crystal & symmetry & case & theory & result \\
\hline
HfTi$_2$SiC$_4$ & P3m1 & - & r2SCAN & effective mass of electrons 0.67 mₑ \\
CsRbCd$_2$Sb$_2$ & P4mm & - & HSE06 & calculated electronic band gap 0.00 eV \\
Rb$_2$CaMgF$_6$ & Fm$\bar{3}$m & under 4.5 GPa & HISS & calculated direct band gap 10.82 eV \\
WNi2Cu & P4/mmm & - & PBEsol & Debye temperature from elastic wave velocities 400.5 K \\
In$_5$As$_2$Sb$_3$ & R$\bar{3}$m & - & MACE-MPA-0 (machine-learned potential) & enthalpy of formation -0.01 eV/atom \\
HfNiP & P-6m2 & - & r2SCAN & unit-cell parameter a 3.722 Å; length of lattice vector c 3.586 Å; calculated density 10.35 g/cm^3; mean nearest-neighbour (NN) spacing 2.365 Å; shortest center-to-vertex distance in the P coordination polyhedron 2.149 Å; maximum first-shell P–neighbour separation r$_{max}$ 2.149 Å \\
Nb$_2$GaC MAX phase & P6$_3$/mmc & - & vdW-DF2 & volume 15.5 Å^3/atom \\
Sr6Te2S3Se & C2 & - & PET-OMat-S (machine-learned potential) & enthalpy of formation -1.96 eV/atom \\
Zr2AgAl & P4/mmm & +1.5% uniaxial strain along [110], other dimensions held & r²SCAN+SOC & mean carrier speed at the Fermi energy 3.552 10⁵ m/s; strain energy 2.162 meV atom⁻¹; uniaxial stress (tension positive) 2.320 GPa \\
Hf$_2$InN & P6$_3$/mmc & (11$\bar{2}$0) in-plane biaxial strain of +2% & optB88-vdW & D(E) averaged from about 0.2 eV below to about 0.2 eV above E$_F$ 0.370 states/eV per atom \\
Zn$_6$HgS$_6$Se & R3m & - & PBEsol & bulk modulus K 73 GPa \\
Sc$_2$Cu$_2$C & R$\bar{3}$m & at the lattice parameters of Sc$_2$Ag$_2$C & r2SCAN & mean nearest-neighbour (NN) spacing 2.394 Å; ⟨d⟩ from the Cu site to its 13 NNs 3.120 Å \\